Calculated properties

1. YbPtGe(001) slab in Pnma, orthorhombic, 7.4 Å thin film: DFT-r2SCAN mean NN distance 2.657 Å, geometric slab thickness excluding atomic radii 6.532 Å, minimum interatomic distance 2.471 Å
2. NiAsO4(100) slab in I41md, tetragonal, 9.3 Å thin film: DFT-r2SCAN mean NN distance 1.805 Å, geometric slab thickness excluding atomic radii 8.733 Å, minimum interatomic distance 1.731 Å
3. monoclinic cesium tin trichloride(001) slab, 7.7 Å thin film: DFT-PBEsol mean NN distance 2.734 Å, geometric slab thickness excluding atomic radii 6.536 Å, minimum interatomic distance 2.508 Å
4. Cu8Sb, (110) film, about 11 Å thick, with Mn for the outermost Cu: DFT-PBEsol mean NN distance 2.540 Å, thickness between the outermost atoms 9.474 Å, shortest interatomic distance between a substituted site and the remainder of the film 2.572 Å